{"compound": "Ca3IrSn3", "space_group": "No. 12", "method": "DFT-r2SCAN", "stiffness coefficient c46 [GPa]": 4.3}
{"compound": "BaNi6As2", "space_group": "No. 123", "method": "DFT-r2SCAN", "stiffness coefficient c11 [GPa]": 190, "stiffness coefficient c12 [GPa]": -3.9, "stiffness coefficient c13 [GPa]": 82.8, "stiffness coefficient c33 [GPa]": 116, "stiffness coefficient c44 [GPa]": 51.2, "stiffness coefficient c66 [GPa]": 0.4}
{"compound": "Pd8Cu2Te", "space_group": "No. 12", "method": "DFT-r2SCAN", "stiffness coefficient c44 [GPa]": 56.8, "stiffness coefficient c55 [GPa]": 25.0, "stiffness coefficient c66 [GPa]": 52.8, "stiffness coefficient c15 [GPa]": -24.8, "stiffness coefficient c25 [GPa]": -4.1, "stiffness coefficient c35 [GPa]": 18.5}
{"compound": "La2CuGa", "space_group": "No. 59", "method": "DFT-r2SCAN", "stiffness coefficient c11 [GPa]": 69.3, "stiffness coefficient c12 [GPa]": 30.4, "stiffness coefficient c13 [GPa]": 35.2, "stiffness coefficient c22 [GPa]": 62.4, "stiffness coefficient c23 [GPa]": 28.1, "stiffness coefficient c33 [GPa]": 67.4}
{"compound": "ZnMn11O16", "space_group": "No. 21", "method": "r2SCAN+U", "stiffness coefficient c11 [GPa]": 207, "stiffness coefficient c12 [GPa]": 105, "stiffness coefficient c13 [GPa]": 154, "stiffness coefficient c22 [GPa]": 173, "stiffness coefficient c23 [GPa]": 111, "stiffness coefficient c33 [GPa]": 215}
{"compound": "TaNb6Mo5", "space_group": "No. 65", "method": "DFT-r2SCAN", "stiffness coefficient c11 [GPa]": 297, "stiffness coefficient c12 [GPa]": 208, "stiffness coefficient c13 [GPa]": 148, "stiffness coefficient c22 [GPa]": 301, "stiffness coefficient c23 [GPa]": 150, "stiffness coefficient c33 [GPa]": 350}
{"compound": "Sr3CaSn4O12", "space_group": "Pm", "method": "DFT-r2SCAN", "stiffness coefficient c11 [GPa]": 268, "stiffness coefficient c12 [GPa]": 112, "stiffness coefficient c13 [GPa]": 112, "stiffness coefficient c22 [GPa]": 277, "stiffness coefficient c23 [GPa]": 101, "stiffness coefficient c33 [GPa]": 269}
{"compound": "La2Y3In", "space_group": "No. 65", "method": "DFT-r2SCAN", "stiffness coefficient c11 [GPa]": 73.2, "stiffness coefficient c12 [GPa]": 14.9, "stiffness coefficient c13 [GPa]": 30.4, "stiffness coefficient c22 [GPa]": 54.5, "stiffness coefficient c23 [GPa]": 27.2, "stiffness coefficient c33 [GPa]": 58.6}